{"compound": "BSi2As", "space_group": "I-42d, #122", "method": "GGA-PBEsol", "GH [GPa]": 83.52, "E_Hill [GPa]": 200.5, "stiffness matrix element C11 [GPa]": 197.7, "stiffness matrix element C12 [GPa]": 67.70, "stiffness matrix element C13 [GPa]": 70.15, "stiffness matrix element C33 [GPa]": 191.4}
{"compound": "Mg2Cu3Sb", "space_group": "R-3m, #166", "method": "MACE-MPA-0 (machine-learned potential)", "GH [GPa]": 32.76, "E_Hill [GPa]": 86.34, "stiffness matrix element C11 [GPa]": 125.0, "stiffness matrix element C12 [GPa]": 49.45, "stiffness matrix element C13 [GPa]": 60.85, "stiffness matrix element C33 [GPa]": 119.0}
{"compound": "Ga2ZnSnN4", "space_group": "Pm, #6", "method": "GGA-PBEsol", "GH [GPa]": 82.36, "E_Hill [GPa]": 211.7, "isotropic Poisson ratio (VRH)": 0.285, "polycrystalline longitudinal elastic wave velocity vl [km/s]": 6.563, "vt (polycrystal) [km/s]": 3.598}
{"compound": "ScInSe2O6F2", "space_group": "Pm", "method": "SevenNet-0 (machine-learned potential)", "remark": "doubtful: the cell is unstable against strain in DFT", "GH [GPa]": 20.81, "E_Hill [GPa]": 56.68, "isotropic Poisson ratio (VRH)": 0.361, "polycrystalline longitudinal elastic wave velocity vl [km/s]": 4.837, "vt (polycrystal) [km/s]": 2.252, "Debye temperature ΘD from the average sound velocity [K]": 304.6}
{"compound": "AgCNSe", "space_group": "Pnnm", "method": "PET-OMat-S (machine-learned potential)", "GH [GPa]": 5.19, "E_Hill [GPa]": 12.04, "isotropic Poisson ratio (VRH)": 0.159, "polycrystalline longitudinal elastic wave velocity vl [km/s]": 1.878, "vt (polycrystal) [km/s]": 1.196, "Debye temperature ΘD from the average sound velocity [K]": 135.1}
{"compound": "LaRhPoO6", "space_group": "P312, #149", "method": "PET-MAD-S 1.6 (machine-learned potential)", "GH [GPa]": 46.24, "E_Hill [GPa]": 123.7, "stiffness matrix element C11 [GPa]": 221.5, "stiffness matrix element C12 [GPa]": 127.2, "stiffness matrix element C13 [GPa]": 91.47, "stiffness matrix element C33 [GPa]": 136.5}
{"compound": "K2NaInBr4", "space_group": "P2/m, #10", "method": "GGA-PBEsol", "GH [GPa]": 7.99, "E_Hill [GPa]": 20.87, "isotropic Poisson ratio (VRH)": 0.306, "polycrystalline longitudinal elastic wave velocity vl [km/s]": 2.913, "vt (polycrystal) [km/s]": 1.539}
{"compound": "MgBi2Te4", "space_group": "R-3m", "method": "GFN1-xTB (tight binding)", "GH [GPa]": 15.87, "E_Hill [GPa]": 43.67, "stiffness matrix element C11 [GPa]": 84.78, "stiffness matrix element C12 [GPa]": 37.00, "stiffness matrix element C13 [GPa]": 50.81, "stiffness matrix element C33 [GPa]": 83.45}